Simulation summary

We ran PBE+U on SrB2VO6 (R-3) and found that its unit-cell parameter a is 4.949 Å and its c is 16.31 Å.
When monoclinic ZrTi3Si3Ge (Pm) is calculated with DFT (r2SCAN), the unit-cell parameter a is 5.108 Å, the b-axis length is 3.699 Å, the c is 6.700 Å, the theoretical density is 5.138 g/cm³, the mean nearest-neighbour (NN) spacing is 2.534 Å and the interaxial angle β in the conventional cell is 90.58 °.
When hexagonal Al2NP (P-6m2) is calculated with PBE+D3(BJ), the unit-cell parameter a is 3.659 Å, the c is 5.516 Å, the theoretical density is 2.568 g/cm³, the mean nearest-neighbour (NN) spacing is 2.113 Å, the shortest P nearest-neighbour distance is 2.113 Å and the largest P–ligand distance in the first coordination shell is 2.113 Å.
When orthorhombic DyLaNi2C4 (Amm2) (+1.2% isotropic strain within the (001) plane) is calculated with DFT (PBEsol), the unit-cell parameter a is 7.581 Å, the b-axis length is 4.563 Å, the c is 5.916 Å, the theoretical density is 7.575 g/cm³, the mean nearest-neighbour (NN) spacing is 1.840 Å and the shortest Ni nearest-neighbour distance is 1.940 Å.
When a two-dimensional structure of ZrSe2 is calculated with DFT (PBEsol), the unit-cell parameter a is 3.644 Å, the mean nearest-neighbour (NN) spacing is 2.694 Å and the thickness between the outermost atoms is 3.364 Å.
We ran DFT (PBE) on monoclinic MoFeB8 (C2/m) and found that its unit-cell parameter a is 7.360 Å, its b-axis length is 3.006 Å, its c is 7.277 Å, its theoretical density is 4.968 g/cm³, its mean nearest-neighbour (NN) spacing is 1.808 Å and its interaxial angle β in the conventional cell is 98.44 °.
We ran DFT (r2SCAN) on monoclinic InBN2 (Cm) (+3% strain applied along the [010] axis) and found that its unit-cell parameter a is 12.90 Å, its b-axis length is 2.860 Å, its c is 5.296 Å, its theoretical density is 5.523 g/cm³, its mean nearest-neighbour (NN) spacing is 1.656 Å and its shortest N nearest-neighbour distance is 1.467 Å.
We ran PBE+U on triclinic Na3CoB3O7 (P-1) and found that its unit-cell parameter a is 3.642 Å, its b-axis length is 9.329 Å and its c is 10.40 Å.
We ran DFT (PBEsol) on tetragonal In3P2Sb (I-4m2) (1.5 GPa) and found that its unit-cell parameter a is 4.276 Å, its c is 18.09 Å, its theoretical density is 5.304 g/cm³, its mean nearest-neighbour (NN) spacing is 2.587 Å, its shortest P nearest-neighbour distance is 2.555 Å and its largest P–ligand distance in the first coordination shell is 2.556 Å.
When rhombohedral VNbCSi (R3m) (-1.5% isotropic strain within the (0001) plane) is calculated with DFT (PBE), the unit-cell parameter a is 2.996 Å, the c is 19.75 Å, the theoretical density is 5.967 g/cm³, the mean nearest-neighbour (NN) spacing is 2.220 Å, the shortest Si nearest-neighbour distance is 2.673 Å and the largest Si–ligand distance in the first coordination shell is 2.996 Å.
When orthorhombic CdMg2ZnO4 (Amm2) (+1.2% isotropic strain within the (001) plane) is calculated with DFT (PBEsol), the unit-cell parameter a is 3.371 Å, the b-axis length is 7.982 Å, the c is 8.111 Å, the theoretical density is 4.420 g/cm³, the mean nearest-neighbour (NN) spacing is 1.993 Å and the shortest Zn nearest-neighbour distance is 1.994 Å.
When trigonal MgZnO2 (P3m1) is calculated with DFT (PBE), the unit-cell parameter a is 3.298 Å, the c is 15.64 Å, the theoretical density is 4.113 g/cm³, the mean nearest-neighbour (NN) spacing is 1.996 Å, the shortest Zn nearest-neighbour distance is 2.002 Å and the largest Zn–ligand distance in the first coordination shell is 2.020 Å.
We ran DFT (PBE) on CdMg4S4Te (R3m) (+2% biaxial strain in the (0001) plane) and found that its unit-cell parameter a is 4.240 Å, its c is 50.24 Å, its theoretical density is 2.965 g/cm³, its mean nearest-neighbour (NN) spacing is 2.523 Å, its shortest Te nearest-neighbour distance is 2.769 Å and its largest Te–ligand distance in the first coordination shell is 2.826 Å.
We ran DFT (PBE) on orthorhombic TiGeSi (F222) (-3% strain applied along the [001] axis) and found that its unit-cell parameter a is 4.984 Å, its b-axis length is 8.496 Å, its c is 8.439 Å, its theoretical density is 5.524 g/cm³, its mean nearest-neighbour (NN) spacing is 2.549 Å and its shortest Si nearest-neighbour distance is 2.546 Å.
We ran PBE+D3(BJ) on tetragonal WSe3 (P-421m) (+1.6% isotropic strain within the (001) plane) and found that its unit-cell parameter a is 11.99 Å, its c is 3.831 Å, its theoretical density is 5.076 g/cm³, its mean nearest-neighbour (NN) spacing is 2.310 Å, its shortest W nearest-neighbour distance is 2.267 Å and its largest W–ligand distance in the first coordination shell is 2.437 Å.
We ran DFT (r2SCAN) on SrLaCuO4 (Cmmm) and found that its unit-cell parameter a is 5.419 Å, its b-axis length is 12.60 Å, its c is 5.405 Å, its theoretical density is 6.373 g/cm³, its mean nearest-neighbour (NN) spacing is 2.114 Å and its shortest La nearest-neighbour distance is 2.341 Å.
When CsMnVF6 (Imma) is calculated with PBE+U, the unit-cell parameter a is 7.617 Å, the b-axis length is 7.705 Å and the c is 10.78 Å.
We ran DFT (PBEsol) on Ca3AsBi (Pm-3m) and found that its unit-cell parameter a is 5.449 Å, its theoretical density is 4.147 g/cm³ and its mean nearest-neighbour (NN) spacing is 2.950 Å.
When tetragonal Pb2TiMnO6 (P4/mmm) (-1.6% strain applied along the [110] axis) is calculated with DFT (LDA), the unit-cell parameter a is 3.827 Å, the c is 7.659 Å, the theoretical density is 9.080 g/cm³, the mean nearest-neighbour (NN) spacing is 2.047 Å, the shortest O nearest-neighbour distance is 1.858 Å and the largest O–ligand distance in the first coordination shell is 1.972 Å.
We ran PBE+D3(BJ) on monoclinic Al8Te2Se5S (Pm) and found that its unit-cell parameter a is 6.552 Å, its b-axis length is 3.797 Å, its c is 16.59 Å, its theoretical density is 3.614 g/cm³, its mean nearest-neighbour (NN) spacing is 2.460 Å and its interaxial angle β in the conventional cell is 90.45 °.
We ran DFT (PBEsol) on rhombohedral AlIn3NSb3 (R3m) (+2.4% isotropic strain within the (0001) plane) and found that its unit-cell parameter a is 8.688 Å, its c is 10.21 Å, its theoretical density is 5.605 g/cm³, its mean nearest-neighbour (NN) spacing is 2.341 Å, its shortest In nearest-neighbour distance is 2.288 Å and its largest In–ligand distance in the first coordination shell is 2.288 Å.
We ran DFT (PBEsol) on Li2Cu2NCl (Immm) and found that its unit-cell parameter a is 3.985 Å, its b-axis length is 8.356 Å, its c is 11.42 Å, its theoretical density is 3.325 g/cm³, its mean nearest-neighbour (NN) spacing is 1.933 Å and its shortest Li nearest-neighbour distance is 1.992 Å.
When trigonal Zn4S3Se (P3m1) is calculated with DFT (PBEsol), the unit-cell parameter a is 3.832 Å, the c is 12.56 Å, the theoretical density is 4.538 g/cm³ and the mean nearest-neighbour (NN) spacing is 2.331 Å.
We ran DFT (PBEsol) on Ti2CO (R-3m) (+1% biaxial strain in the (11-20) plane) and found that its unit-cell parameter a is 3.024 Å, its c is 15.17 Å, its theoretical density is 5.176 g/cm³, its mean nearest-neighbour (NN) spacing is 2.115 Å, its shortest C nearest-neighbour distance is 2.083 Å and its largest C–ligand distance in the first coordination shell is 2.093 Å.
When trigonal Cd2MgSe3 (P3m1) (+4.5% strain applied along the [1-100] axis) is calculated with DFT (PBEsol), the unit-cell parameter a is 4.393 Å, the c is 10.29 Å, the theoretical density is 4.856 g/cm³, the mean nearest-neighbour (NN) spacing is 2.607 Å, the shortest Cd nearest-neighbour distance is 2.631 Å and the largest Cd–ligand distance in the first coordination shell is 2.649 Å.
When rhombohedral In2Ga2PAs3 (R3m) is calculated with DFT (PBEsol), the unit-cell parameter a is 4.116 Å, the c is 40.45 Å, the theoretical density is 5.245 g/cm³ and the mean nearest-neighbour (NN) spacing is 2.476 Å.
We ran PBE+U on triclinic Fe4SiO8 (P-1) and found that its unit-cell parameter a is 2.996 Å, its b-axis length is 6.529 Å and its c is 7.888 Å.
We ran DFT (PBEsol) on tetragonal Ba3SrZr2Nb2O12 (I4mm) and found that its unit-cell parameter a is 5.818 Å, its c is 16.46 Å, its theoretical density is 6.317 g/cm³, its mean nearest-neighbour (NN) spacing is 2.208 Å, its shortest Ba nearest-neighbour distance is 2.885 Å and its largest Ba–ligand distance in the first coordination shell is 2.973 Å.
We ran DFT (PBE) on orthorhombic IrMoO5 (Amm2) (+4.5% isotropic strain within the (001) plane) and found that its unit-cell parameter a is 3.945 Å, its b-axis length is 4.113 Å, its c is 12.26 Å, its theoretical density is 6.147 g/cm³, its mean nearest-neighbour (NN) spacing is 1.930 Å and its shortest O nearest-neighbour distance is 1.780 Å.
We ran DFT (r2SCAN) on Hf4ZrN5 (I4/m) and found that its unit-cell parameter a is 7.157 Å, its c is 4.529 Å, its theoretical density is 12.53 g/cm³, its mean nearest-neighbour (NN) spacing is 2.239 Å, its shortest N nearest-neighbour distance is 2.232 Å and its largest N–ligand distance in the first coordination shell is 2.311 Å.
When monoclinic Sc7InN8 (P2/m) (+1.5% isotropic strain within the (001) plane) is calculated with DFT (PBE), the unit-cell parameter a is 5.647 Å, the b-axis length is 3.265 Å, the c is 10.57 Å, the theoretical density is 4.684 g/cm³, the mean nearest-neighbour (NN) spacing is 2.267 Å and the shortest N nearest-neighbour distance is 2.229 Å.
When cubic Zr4Mn2C (Fd-3m) is calculated with DFT (PBE), the unit-cell parameter a is 12.41 Å.